DFT results

GaAs4Se5 glass by HSE06 (remark: a learned potential made the glass) → calculated bandgap without tail states 2.00 eV
amorphous As27Ge18Si14Te33.6Se7.4 by r2SCAN+D3 (remark: a learned potential made the glass) → calculated bandgap without tail states 1.15 eV
amorphous As45Ga15S40 by r2SCAN+D3 (remark: a learned potential made the glass) → calculated bandgap without tail states 1.45 eV
germanium-selenium glass (29 at.% Ge and 71 at.% Se) by HSE06 (remark: a learned potential made the glass) → calculated bandgap without tail states 2.37 eV
gallium-silicon-antimony-sulfur glass (10 at.% Ga, 11.5 at.% Si, 24 at.% Sb and 54.5 at.% S) by r2SCAN+D3 (remark: a learned potential made the glass) → calculated bandgap without tail states 1.84 eV